(2×1) O overlayer of 0.5 ML coverage on Mo(110), O in threefold hollows, one impact of a neutral 25 eV Ar atom, incident along the normal, on a line that passes 0.97 Å from Mo 0.1 Å below the top and 1.70 Å from Mo at the top, slab at 0 K, depths below the host's highest atom, negative above it by r2SCAN molecular dynamics (remark: one trajectory, not a mean) -> total kinetic energy of the slab atoms after 38 fs 9.80 eV, total kinetic energy of the slab atoms after 53.2 fs 11.11 eV, total kinetic energy of the slab atoms after 65.1 fs 7.38 eV, total kinetic energy of the slab atoms after 76.2 fs 6.69 eV, total kinetic energy of the slab atoms after 97.8 fs 5.92 eV, total kinetic energy of the slab atoms after 108.6 fs 4.59 eV
gaseous MnBr2, name: manganese dibromide by G0W0@ωB97X-D3(BJ)//ωB97X-D3(BJ) (remark: not checked against measurements) -> binding energy of occupied level 1 counted down from the HOMO, degenerate levels counted once 10.5 eV, binding energy of occupied level 2 counted down from the HOMO, degenerate levels counted once 10.9 eV, binding energy of occupied level 3 counted down from the HOMO, degenerate levels counted once 11.0 eV, binding energy of occupied level 4 counted down from the HOMO, degenerate levels counted once 11.1 eV, binding energy of occupied level 5 counted down from the HOMO, degenerate levels counted once 11.6 eV, binding energy of occupied level 6 counted down from the HOMO, degenerate levels counted once 11.8 eV
α-cristobalite SiO2(101) slab with single (Q3) silanols at a coverage of 4.9 nm⁻², C atom (in C9H21O3Ti; bonded to H, O and 2 C; one of 3 alike) of the adsorbed product of the step O-SiMe3* + Ti(OiPr)4 → O-Ti(OiPr)3* + SiMe3(OiPr) (earlier: SiMe3(NMe2) binds at O-H and loses NMe2 as HNMe2), surface coverage 0.61 nm⁻² by r2SCAN ΔSCF on r2SCAN+rVV10 geometries (remark: not checked against measurements; the product may have lower forms) -> core-level C 1s binding-energy shift (relative to C bonded to H, O and 2 C in gaseous Ti(OiPr)4) 0.40 eV, initial-state part of the C 1s shift (relative to C bonded to H, O and 2 C in gaseous Ti(OiPr)4) 0.91 eV, final-state (screening) part of the C 1s shift (relative to C bonded to H, O and 2 C in gaseous Ti(OiPr)4) -0.51 eV
a-InGaO (In:Ga = 1:5), O atom (neighbours Ga at 1.86 Å (which has 4 O), Ga at 1.87 Å (5 O), Ga at 2.09 Å (5 O)), defect-free, melt-quenched sample 3, broadened by 1 eV, energy scale aligned to the experimental peak of ZnO by LAK with a full core hole on r2SCAN geometries (remark: not checked against measurements; a learned potential made the glass) -> oxygen K-edge photoabsorption cross section at peak 1 of 3 1.34 Mb, O K-edge XANES peak height (absolute cross section, 2nd of 3 peaks) 0.93 Mb, oxygen K-edge X-ray absorption cross section at peak 3 of 3 0.41 Mb
H adsorbed as a single atom on Ir(211) carrying 2.2 C5H4CH3 fragments/nm², 1.82 nm² of surface per periodic cell by optB88-vdW//rev-vdW-DF2 (remark: the same calculation in rev-vdW-DF2 missed its lab check on clean surfaces; the clean surface's cell may differ in width) -> adsorption energy penalty vs. the clean surface (positive = weaker binding) 0.11 eV
binding of C8H4O4²⁻ to [Fe(H2O)6]³⁺ in water to give [Fe(C8H4O4)(H2O)4]⁺ and 2 H2O, ligand, in any protonation state: phthalate by r2SCAN-D4/SMD//B3LYP-D4 with no outer waters (remark: the same calculation in ωB97M-V/SMD missed its lab check; the method's mean absolute error on like measurements is 10.1 log units) -> common logarithm of the equilibrium binding constant at 25 °C 26.8
Al3Hf in I4/mmm, Al-rich by 0.2 at.%, D0_22 phase by r2SCAN + dilute-defect thermodynamics (remark: this method missed its lab check on diffusion in compounds) -> c-axis effective activation energy for diffusion mediated by Al vacancies at 300 °C, E_f + Em 3.99 eV, Q_eff ∥ c (300 °C, Al antisite-vacancy pair, formation + migration) 4.91 eV, Q_eff ∥ c (300 °C, Hf antisite-vacancy pair, formation + migration) 7.48 eV, effective diffusion activation energy, interstitial Al, c direction, 300 °C, including formation and migration contributions 1.78 eV
Al_Ti–V_O co-doped RP Sr5Ti4O13 (2 Al_Ti and 1 V_O in 2 formula units), lowest-energy ordering found, zero-stress cell, space group C2, in-plane axes of the ideal RP cell labeled a ≤ b, single domain at 0 K under fixed strain by LDA (remark: the same calculation in r2SCAN+rVV10 missed its lab check) -> b-axis relative permittivity between −1 and +1 MV/cm 70.3, ΔPb from 0 to 1 MV/cm (E ∥ b) 6.13 μC cm⁻², b-axis energy storage density (ESD) at 1 MV/cm 2.87 J/cm³